Simulation summary

| Crystal | Symmetry | Case | Method | Remark | Resistivity from phonons at 300 K (in the basal plane) [μΩ cm] | Resistivity from phonons at 300 K (along c) [μΩ cm] | Electron-phonon coupling constant λ | Electrons' mean free path at 300 K [nm] |
|---|---|---|---|---|---|---|---|---|
| rhombohedral Al<sub>3</sub>CoTa<sub>2</sub> | R-3m | at 5 GPa | GGA-PBEsol | - | 35.74 | 29.09 | 0.360 | 4.129 |
| tetragonal Mo<sub>3</sub>Nb<sub>2</sub>Zr | P4/mmm | on the lattice of TiNb2Mo3 | GGA-PBEsol | - | 6.783 | 8.205 | 0.417 | 8.908 |
| tetragonal ordered Hf<sub>0.5</sub>Ti<sub>0.5</sub>Ru | P4/mmm | on the lattice of HfRu2In | r²SCAN | - | 7.530 | 7.842 | 0.136 | 34.19 |
| tetragonal InPdHf<sub>2</sub> | P4/mmm | on the lattice of Hf2CuIn | r²SCAN | doubtful | 42.92 | 29.09 | 0.654 | 3.648 |